First-principles data

At the DFT (PBEsol) level, Cu2Sn3 [R-3c] shows an electronic DOS in a window of about ±0.2 eV centered on the Fermi energy of 0.410 states/eV per atom.
At the r²SCAN+rVV10 level, the (110) Sn<sub>4</sub>Ru surface [Ccce] (11.0 Å thick film) shows an electronic DOS in a window of about ±0.2 eV centered on the Fermi energy of 0.483 states/eV per atom.
At the MS-B86bl level, the (101) Ag<sub>4</sub>Au<sub>5</sub>Ge surface [P4/mmm] (8.6 Å thick film) shows an electronic DOS in a window of about ±0.2 eV centered on the Fermi energy of 0.329 states/eV per atom.
At the HSE06 hybrid DFT level, ZnMn<sub>2</sub>O<sub>6</sub> [P-31m] shows an electronic DOS in a window of about ±0.2 eV centered on the Fermi energy of 0.119 states/eV per atom, a DOS spin polarization near E<sub>F</sub> of 100 % and a maximum local spin moment of 2.618 μB.